## SrCu₂Si(101̄1) surface (R3̄m), outermost layer Sr, subsurface Cu and, on the other side, outermost layer Cu, subsurface Si
r²SCAN results
average surface energy: 1.28 J m⁻²
azimuthally averaged mean surface stress (tensile > 0): 0.3 N/m

## InGa7N8 (Cm), V on Ga's site, site 4b at 0.25 0.25 0.5, in equilibrium with the phases into which the crystal would decompose
r2SCAN with HSE06 band edges results
remark: further charges may be stable
formation energy (charge +2, Fermi level at VBM): -2.10 eV
formation energy (charge +1, Fermi level at VBM): -0.79 eV
formation energy (charge 0, Fermi level at VBM): 1.32 eV

## Cs₂Ni(NO₃)₄(010) surface (P1̄), outermost layer O (out of 3 O), subsurface N, 2 O (out of 3 O) and O
r2SCAN+U results
μ_loc (topmost Ni atoms): 1.69 Bohr magnetons

## bismuth triiodide (P3̄1m), Se-on-I substitution (SeI), chemical potentials set by the host's decomposition products
r2SCAN+rVV10 with HSE06 band edges results
formation energy (charge +1, Fermi level at VBM): 0.63 eV
formation energy (charge 0, Fermi level at VBM): 1.15 eV
formation energy (charge -1, Fermi level at VBM): 2.26 eV